First-principles data

| Compound | Space group | System | Functional | Result |
|---|---|---|---|---|
| C54 RuAl₂ | - | Si incorporated on the Al sublattice (Si(Al)) | r2SCAN with HSE06 band edges | donor level (0/1+) above Ev 0.58 eV; donor level (0/1+) below Ec 0.01 eV |
| hexagonal yttrium indium oxide | P6₃cm | H interstitial (Hᵢ) | r2SCAN with HSE06 band edges | transition level (1-/1+) above Ev 3.29 eV; transition level (1-/1+) below Ec 0.27 eV |
| Ga₄As₃P | P4̄3m | Ga vacancy defect (Vac(Ga)) | HSE06 | transition level (1+/3+) above Ev 0.31 eV; transition level (1+/3+) below Ec 1.36 eV; transition level (2-/1+) above Ev 0.65 eV; transition level (2-/1+) below Ec 1.02 eV; triple acceptor level (3-/2-) above Ev 0.85 eV; triple acceptor level (3-/2-) below Ec 0.82 eV |
| HgCd₂Te₂Se | Cmc2₁ | N incorporated on the Te sublattice (N(Te)) | DD-RSH-CAM | acceptor level (1-/0) above Ev 0.03 eV; acceptor level (1-/0) below Ec 1.32 eV |